At the r2SCAN level, a (V_O + 2H) defect near the interface of HfO2 with the Ge(001) substrate (in amorphous HfO2, 0.4 Å from interface 1, where the upper (001) face of Ge meets HfO2) (remark: one site in one model; includes a wider rearrangement of the stack; the carrier is trapped on other atoms nearby; not checked against measurements) shows an E_bind(2 H) referenced to free atoms, positive for binding, q = +1 for both initial and final states of 5.93 eV.
At the HSE06+D3(BJ) level, a V_S–2H complex near the a-HfO2/monolayer WS2 interface (1.5 Å from interface 1 in monolayer WS2) (remark: one site in one model; not checked against measurements) shows an E_bind(2 H) referenced to free atoms, positive for binding, q = -1 for both initial and final states of 5.22 eV, an E_bind(2 H) referenced to free atoms, positive for binding, q = -2 for both initial and final states of 5.08 eV and a binding energy (positive if bound) relative to 2 free H atoms (Fermi level at the CBM of monolayer WS2) of 5.22 eV.
According to r2SCAN, a complex of one nitrogen vacancy and 2 hydrogen atoms near the interface of Al2O3 on GaN(0001) (in the GaN, 1.5 Å away from interface 1 with Al2O3, gallium face (0001)) (remark: one site in one model; an unsure charge correction; not checked against measurements) has an E_bind(2 H) referenced to free atoms, positive for binding, q = -3 for both initial and final states of 4.93 eV.